We ran r2SCAN+rVV10 on monoclinic Bi2Au5Sb2 (space group C2/m) and found that its CIELAB lightness L* is 87, its a* is 0.00, its CIELAB b* is 4 and its chroma C* is 4. When orthorhombic Zn3Mg8Sr3 (space group Immm) is calculated with DFT-r2SCAN, the CIELAB lightness L* is 89, the a* is -1, the CIELAB b* is 4 and the chroma C* is 4. We ran DFT-r2SCAN on CaRh2Zn3 (space group P6/mmm) and found that its CIELAB lightness L* is 74, its a* is 1, its CIELAB b* is 2 and its chroma C* is 2. We ran DFT-r2SCAN on tetragonal GaPt3 (space group P4/mbm) and found that its CIELAB lightness L* is 82, its a* is 0.00, its CIELAB b* is -3 and its chroma C* is 3.